- monoclinic ZrHfCa$_{2}$SbP$_{3}$ [Pm], (001) biaxial strain, ε = -1%: HSE06 density of states within about 0.2 eV of the Fermi level 0.110 states/eV per atom, energy relative to the unstrained cell 2.068 meV/atom, mean in-plane stress, positive in tension -1.468 GPa
- tetragonal Pb$_{7}$SnSe$_{8}$ (lead tin selenide) [P4/mmm], at the lattice parameters of Pb$_{7}$SnS$_{8}$: r²SCAN0 (remark: doubtful: the k-mesh, or the interpolation on it, may be too coarse) calculated band gap 0.70 eV